DFT results

r2SCAN gives CaNb3O6 (#71) a largest atomic moment of 0.18 μB, a magnetisation of 0.00 T and a lead of parallel spins over the best other order of -9 meV per magnetic atom. HSE06 gives Ac3UO7 (Cmcm) a largest atomic moment of 0.87 μB and a magnetisation of 0.06 T. BEEF-vdW predicts that NbFeAl (#63) has a largest atomic moment of 1.84 μB, a magnetisation of 0.00 T, a size of the spin polarisation at Fermi level of 0.00 % and a lead of parallel spins over the best other order of -10 meV per magnetic atom. r2SCAN gives GdHg5 (#65) a largest atomic moment of 7.19 μB, a magnetisation of 0.00 T, a size of the spin polarisation at Fermi level of 0.00 % and a lead of parallel spins over the best other order of -13 meV per magnetic atom. r²SCAN+rVV10 predicts that YbAgS2 (#141) (remark: the magnetic order is undecided) has a largest atomic moment of 0.60 μB and a magnetisation of 0.00 T. Experiment gives MnAs (P63/mmc) an ordered moment of 2.7 μB (NiAs type, powder, for Mn, 293 K, magnetic form factor extrapolated to zero scattering vector, neutron diffraction) and a saturation magnetisation of 0.84 T (298 K, approximate). r2SCAN gives α-MnAs (#194) a largest atomic moment of 3.72 μB, a magnetisation of 1.23 T, a size of the spin polarisation at Fermi level of 7 % and a lead of parallel spins over the best other order of 71 meV per magnetic atom. r²SCANh gives BiCoO(AsO4) (#2) a largest atomic moment of 2.59 μB, a magnetisation of 0.00 T and a lead of parallel spins over the best other order of -4 meV per magnetic atom. r2SCAN predicts that Chinese purple (BaCuSi2O6) (#142) has a largest atomic moment of 0.67 μB, a magnetisation of 0.00 T and a lead of parallel spins over the best other order of -6 meV per magnetic atom. r2SCAN gives Sr3NbO6 (#14) (remark: the magnetic order is undecided) a largest atomic moment of 0.24 μB, a magnetisation of 0.08 T, a size of the spin polarisation at Fermi level of 99 % and a lead of parallel spins over the best other order of 2 meV per magnetic atom. r2SCAN gives Mg2FeIr5B2 (P4/mbm) a largest atomic moment of 3.26 μB, a magnetisation of 0.00 T, a size of the spin polarisation at Fermi level of 0.00 % and a lead of parallel spins over the best other order of -28 meV per magnetic atom. r²SCAN+rVV10 gives BiFeO (#13) a largest atomic moment of 3.30 μB, a magnetisation of 0.00 T, a size of the spin polarisation at Fermi level of 0.00 % and a lead of parallel spins over the best other order of -64 meV per magnetic atom. r²SCAN+U gives Co2As2O5 (P-1) (remark: the magnetic order is undecided) a largest atomic moment of 2.60 μB, a magnetisation of 0.29 T and a lead of parallel spins over the best other order of -3 meV per magnetic atom.